Simulation summary

Formula, Space group, lab value, Theory, Theoretical bandgap [eV]
HgGa2Te2Br4, P2/m, -, r²SCAN+rVV10, 1.82
RhSbTe, P213, -, optB86b-vdW, 0.35
TeO2, P62, TeO2 (amorphous): optical gap = 3.79 eV (UV optical absorption), hybrid DFT (HSE06), 3.85
Zr5SiBi3, P63/mcm, -, r²SCAN+rVV10, 0.00
KLiO, P4/nmm, -, hybrid DFT (HSE06), 3.17
Th2IrGe2, C2/m, -, DFT-PBEsol, 0.00
Li4BaCd, P-3m1, -, DFT (r2SCAN), 0.00
RbGaSbH, P3m1, -, hybrid DFT (HSE06), 1.35